Calculated properties

Tl2InTe2Se2 [P-4m2] was studied in r2SCAN+rVV10, where its width of the photon-energy interval showing hyperbolic behaviour equals 1.28 eV, its chroma equals 14, its lightness index L* equals 64, its a* (redness/greenness) equals -1, its b* equals 14 and its minimum plasma frequency over polarization directions equals 0.07 eV.
Within phonons alone in PBEsol, at 300 K, α-ThSi2-type LaSi2 [I41/amd] is found to have an electron mean free path λ (300 K) of 6.3 nm.